First-principles data

At the r2SCAN meta-GGA level, hexagonal boron nitride (P63mc, #186) (wurtzite, uniaxial tension along [0001], all other stress components relaxed) shows a lowest phonon frequency (over a small supercell's wavevectors without the translations, negative if imaginary, at 7.5% tensile strain) of 9.71 THz.

According to r2SCAN meta-GGA, hexagonal tantalum(III) nitride (P-62m, #189) (ε phase, uniaxial tension along [10-10], other stresses relaxed) has a lowest phonon frequency (over a small supercell's wavevectors without the translations, negative if imaginary, at 17.5% tensile strain) of 2.49 THz.